Ti diffusion along the Σ7 (321)[-111] symmetric tilt grain boundary in fcc Rh | r2SCAN (remark: this method missed its lab check) | total activation energy for diffusion along [-111]: 1.93 eV | total activation energy for diffusion along [1-45]: 2.02 eV | activation energy in the easiest direction minus the bulk value: -1.79 eV | activation energy of the triple product sδD_gb minus that of bulk diffusion (easiest direction): -1.82 eV
Mn diffusion along the Σ7 (321)[-111] symmetric tilt grain boundary in fcc Cu | PBEsol (remark: the same calculation in r2SCAN missed its lab check) | total activation energy for diffusion along [-111]: 1.36 eV | total activation energy for diffusion along [1-45]: 1.36 eV | activation energy in the easiest direction minus the bulk value: -0.67 eV | activation energy of the triple product sδD_gb minus that of bulk diffusion (easiest direction): -0.91 eV